Compound & Space group & Theory & Effective mass of electrons [mₑ] \\
\hline
Cs$_4$TlIn$_3$I$_8$ & P$\bar{3}$m1, trigonal & PBE & 0.41 \\
ordered Hg$_{0.5}$Zn$_{0.5}$S & P3m1, trigonal & GLLB-SC & 0.12 \\